When one impact of a neutral 5 eV H atom on bare Si0.5Ge0.5(100)-p(2×2) with asymmetric dimers (incident along the normal, aimed at a point 0.1 Å from the highest Si atom, on a line that passes 0.10 Å from Si 0.9 Å below the top and 1.97 Å from Ge 3.1 Å below the top, slab at 0 K) is calculated with r2SCAN molecular dynamics (remark: not checked against measurements; one trajectory, not a mean), the final translational energy E_f of scattered H is 4.52 eV, the E_f/Ei of the scattered H is 90.4 %, the final polar angle of the scattered H atom relative to the surface normal is 20 ° and the scattering angle of reflected H relative to the incident direction is 160 °.

When one impact of a neutral 5 eV H atom on Si(100)-(2×1), with one H on each dimer atom (incident along the normal, on a line that passes 1.92 Å from Si 1.2 Å below the top and 0.14 Å from Si 2.5 Å below the top, slab at 0 K) is calculated with r2SCAN molecular dynamics (remark: not checked against measurements; one trajectory, not a mean), the final translational energy E_f of scattered H is 4.09 eV, the E_f/Ei of the scattered H is 81.7 %, the final polar angle of the scattered H atom relative to the surface normal is 23 ° and the scattering angle of reflected H relative to the incident direction is 157 °.

When one impact of a neutral 5 eV H atom on reconstructed β-Si3N4(0001) surface, free of adsorbates (normal incidence, impact line 1.78 Å from a N atom 0.8 Å below the top and 0.46 Å from a Si atom 1.9 Å below the top, slab at 0 K) is calculated with RPBE molecular dynamics (remark: not checked against measurements; one trajectory, not a mean), the final translational energy E_f of scattered H is 4.56 eV and the E_f/Ei of the scattered H is 91.1 %.